| compound | space group | case | theory | remark | result |
|---|---|---|---|---|---|
| gas-phase reaction Al(C2H5)I2 → AlHI2 + C2H4 | - | - | optB88-vdW//PBE0-D3(BJ) | the same calculation in ωB97M-V missed its lab check on main-group barriers | activation enthalpy at 298 K (one step) 129.8 kJ mol⁻¹ |
| Al(SiCl3)Cl⁻ formation by electron attachment to gas-phase Al(SiCl3)Cl2 with loss of a neutral chlorine atom | - | - | ωB97M-V//ωB97X-D3(BJ) | not checked against measurements | reaction threshold energy from thermochemistry at 0 K 2.16 eV |
| IGZO | P2/m | vacancy–H defect pair (V_Zn–H_i), Ga and Zn ordered in rows, charge 0, spin 1/2, about C1 symmetry, nucleus: Ga with 4 O at 1.82 to 1.88 Å, 2.69 Å from the atom with the most spin | PBEsol on HSE06 geometries | this charge is never the stable one; the isotropic part lacks core polarization | A_iso(⁶⁹Ga) -22.6 MHz; axial hyperfine coupling constant b of ⁶⁹Ga (with A∥ = a + 2b) 0.35 MHz |
| Ti2N | P42/mnm | F trapped at a vacancy of Ti, F next to 5 Ti and 2 N, including the vacancy's formation, F taken from HF with release of H2, removed Ti referred to the pure element | RPBE on rescaled r2SCAN geometries | not checked against measurements | solution energy without ZPE correction 2.76 eV; solution energy including r2SCAN zero-point energy 2.71 eV |
| GeF4 adsorbed on α-cristobalite SiO2(101) with 4.9 single silanols per nm² | - | coverage 0.61 per nm², intact | r2SCAN+rVV10 | at best metastable, as a reacted form is lower in r2SCAN+rVV10 | shortest Ge(adsorbate)-O(surface) bond length 2.14 angstrom; length of the shortest O-H···F H-bond, measured from the surface H atom to the acceptor 1.94 angstrom; largest Ge-F bond length change, adsorbed minus free molecule 0.037 angstrom |
| bare ruthenium (0001) substrate | - | band of the C-C stretch of CH3 bonded to C (mixed with the skeletal bend at Ru bonded to C and 9 Ru; one mode per cell) at the reacting site before the step Et* + H* → C2H6 (earlier: C2H6 dissociates at a bond to H), cell area 1.0 nm² | rev-vdW-DF2 | such values missed their lab check in r2SCAN+rVV10 | harmonic vibrational frequency 951 1/cm |
| amorphous In-Ga-Zn oxide (In:Ga:Zn = 4:1:1) | - | In atom (bonded to 5 O at 2.06 to 2.19 Å) (the higher in coupling of 2 such), defect-free, quenched sample 1 | r²SCAN | such values missed their lab check, which had only other elements; a learned potential made the glass | indium-115 quadrupolar coupling C_Q 230 MHz; EFG asymmetry parameter η 0.57 |
| gas-phase reaction MgCl(NEtMe) → MgCl + NEtMe | - | - | a collision-limit estimate on r2SCAN-D4//PBE0-D3(BJ) | not checked against measurements | maximum possible log10 k∞ at 200 °C, k∞ in s⁻¹ -10.4; maximum possible log10 k∞ at 300 °C, k∞ in s⁻¹ -5.4; maximum possible log10 k∞ at 400 °C, k∞ in s⁻¹ -1.9 |
| hydroxylated m-ZrO2(-111) surface (4.5 bridging OH/nm²) | - | HfCl4 adsorbed on a full inhibitor layer of butanal (bound by butanal + H* → C4H9O*; 3.0 per nm²), 1.33 nm² supercell | r2SCAN+rVV10 | - | shortest Cl–Zr distance between the molecule and the surface (Cl in the molecule, Zr in the surface) 2.64 angstrom; d(Hf_mol···O_inh), shortest 2.26 angstrom; shortest Hf–O distance between the molecule and the surface (Hf in the molecule, O in the surface) 2.09 angstrom; z-position of the precursor Hf relative to the top heavy atom of the undisturbed layer -2.3 angstrom; net molecular charge in the adsorbed state (Bader partitioning) -0.10 e |
| gaseous CF3CF2CF2OCH2 | - | - | ωB97M-V//ωB97X-D3(BJ) | not checked against measurements | adiabatic ionization energy 7.97 eV |
| fcc Cu asymmetric Σ75 grain boundary (3 -4 0)/(2 -11 10) (52.2°) with interstitial F | - | MLIP stability rank 3/62 (rank 1 most stable), solute coverage 1.04 atoms/nm² | PBEsol + Landauer transport | the same calculation in r2SCAN missed its lab check on pure metals' clean boundaries; may depend on the cell's size | ΔγGB (specific resistance change from the clean GB) 0.074 fΩ m²; resistance-area product 0.269 fΩ m²; 1 − T̄ (T̄ = mean electron transmission probability) 23.9 %; Landauer conductance per unit area 0.8892 ×10¹⁵ S/m² |
| gaseous GeF(NH2)2 | - | name: diamidofluorogermanium | r2SCAN-D4//ωB97X-D3(BJ) | not checked against measurements | vertical ionization energy 8.54 eV; adiabatic ionization energy 7.22 eV; EA_v 1.22 eV; electron affinity (adiabatic) 2.00 eV; E(neutral) − E(anion) at the anion's equilibrium geometry 2.81 eV |
| B1 magnesium oxide | - | substitutional Sn impurity at the Mg site (SnMg), using elemental reference phases for the atomic chemical potentials | r2SCAN with HSE06 band edges | an unsure finite-size correction; not checked against measurements | formation energy with the Fermi level at midgap 4.73 eV; favored charge state for the Fermi level at the gap center 2 e |
| HF2⁻-induced splitting of SiH(SiH3)2-GeH3 (SiGe model cluster) at its Si–Ge bond under aqueous conditions | - | 3 extra explicit H2O, [etchant] = 1 M, associative pathway | LC-ωPBE-D3(BJ)/SMD//B3LYP-D4 | this method missed its lab check | ΔG(separated reactants → reactant complex) at 25 °C 31.0 kJ mol⁻¹; first transition-state free energy referenced to the reactants at infinite separation (silicon–fluorine bond formation, 25 °C) 73.5 kJ mol⁻¹; Gibbs energy of the addition intermediate at 25 °C measured from the isolated reactants 70.7 kJ mol⁻¹; relative Gibbs energy of TS2 at 25 °C (Si-Ge cleavage and 2 H transfers, separated reactants set to zero) 128.2 kJ mol⁻¹; Gibbs free energy change from the separated reactants to the product complex at 25 °C -19.3 kJ mol⁻¹ |
| molybdenum dichloride dioxide | Cc | - | RPBE//rev-vdW-DF2 | not checked against measurements; has imaginary modes | harmonic free energy of formation at 200 °C from solid Mo and O2 gas at 1 bar and Cl2 gas at 1 bar -1.056 eV atom⁻¹; harmonic free energy of formation at 300 °C from solid Mo and O2 gas at 1 bar and Cl2 gas at 1 bar -0.991 eV atom⁻¹; harmonic free energy of formation at 400 °C from solid Mo and O2 gas at 1 bar and Cl2 gas at 1 bar -0.928 eV atom⁻¹ |
| gas-phase protolysis Mo(CH2CHCH2)Cp(CO)2 + HI → MoCpI(CO)2 + CH3CHCH2 | - | - | r2SCAN-D4//ωB97X-D3(BJ) | the same calculation in ωB97M-V missed its lab check on activation energies; DFT didn't confirm the whole path; part of the path wasn't followed, so the barrier may be higher | enthalpy of activation at 298 K measured from the separated reactants along the singlet path 41.5 kJ mol⁻¹ |